Compound	Symmetry	Method	Mean atomic volume [A^3/atom]
Al1 Ir1 Rh1 W1	I4/mmm, No. 139	MS-PBEl	14.0
Al1 In2 N3	P$\bar{3}$m1, No. 164	r2SCAN+D3(BJ)	11.0
Ni2 Ru4 Ti1 V1	Cmmm, No. 65	HSE06	12.7
Pb1 Te3	P4/mmm, No. 123	PET-MAD-S 1.6 (machine-learned potential)	33.9
Co2Cu5Al	Pmm2	r²SCAN	11.7
C1 Sc4 Se3	I4/mmm, No. 139	r2SCAN+rVV10	18.6
V4CuTe8	F-43m	GGA-PBEsol	23.8
Ge4 Hf1 Sc1	Amm2, No. 38	GGA-PBEsol	17.5